Computed values

formula  case  functional  quadrupole coupling constant CQ(²⁷Al) [MHz]  Voronoi atomic spin population ρ [electrons]
2H-aluminium nitride  N_{i}–N_{i} center, charge +1, spin 1/2, about C1 symmetry, nucleus: Al with 4 N at 1.87 to 1.88 Å, 2.66 Å from the atom with the most spin  r2SCAN on HSE06 geometries  4.88  0.007